SnGe3Se4 [Cm] by DFT (PBE) -> electron band mass 0.21 m_0
tin(II) oxide [Cmc2_1], pressurized to 4 GPa by DFT-LDA (remark: doubtful) -> electron band mass 0.20 m_0
KInS2 [R-3m], lattice fixed to that of KLuS2 by rSCAN -> electron band mass 0.23 m_0
alpha-trisilicon tetranitride, +1% equibiaxial strain in (11-20) by GFN1-xTB (tight binding) -> electron band mass 0.91 m_0 [experiment: Si3N4 (amorphous): electron mass 0.5 m_e (film, approximate value)]
PbGeTi2O6 [P4/mmm] by PBE+U -> electron band mass 0.28 m_0
Ga5InN6 [P3m1], +1% equibiaxial strain in (0001) by r2SCAN meta-GGA -> electron band mass 0.15 m_0
lithium bismuthate [R-3] by PBE+D3 -> electron band mass 0.33 m_0
SrCaTi2O6 [P4mm], +2.4% equibiaxial strain in (001) by r2SCAN meta-GGA (remark: doubtful) -> electron band mass 0.63 m_0
CaZrTa2O8 [C2], -1.5% biaxial strain in (100), no Poisson relaxation by DFT (PBEsol) -> electron band mass 1.16 m_0
HgZn3Se2Te2 [Pmm2], +0.5% uniaxial strain along [100] by PBEsol+D3(BJ) -> electron band mass 0.04 m_0
lanarkite-type lead oxymolybdate, under uniaxial strain of +2% in the [010] direction, other dimensions fixed by LAK -> electron band mass 1.08 m_0
Li4H4SeSO10 [P1], +0.5% uniaxial strain along [100] by DFT (PBEsol) -> electron band mass 1.11 m_0